Simulation summary

triclinic Ba8Sr7EuO32 in P1, #1 / DFT-r2SCAN / mean atomic volume: 15.7 Å3/atom
hexagonal Zr2Cu3LiO6 in P63/mcm, #193 / DFT-r2SCAN / mean atomic volume: 13.0 Å3/atom
Mn2Cu in C2/m / DFT-r2SCAN / mean atomic volume: 13.4 Å3/atom
trigonal Sn3GaI5BrCl3 in P-3, #147 / HSE06+D3 / formation energy per atom: -0.76 eV/atom
W4SiB4H in Imm2 / DFT-r2SCAN / mean atomic volume: 9.8 Å3/atom
orthorhombic WVC in Pna21, #33 / DFT-r2SCAN / magnetic moment: 0.00 μ_B/atom
orthorhombic Pd2YBa in Pmmn, #59 / DFT-r2SCAN / formation energy per atom: -0.71 eV/atom
rhombohedral Mo6NdO2S6 in R-3, #148 / DFT-r2SCAN / formation energy per atom: -1.28 eV/atom